Task: estimate the r²SCAN result for AlTaO4 [P-4m2] (remark: doubtful: it includes the strain energy of another functional's geometry).
Answer: formation energy from the elements -3.01 eV/atom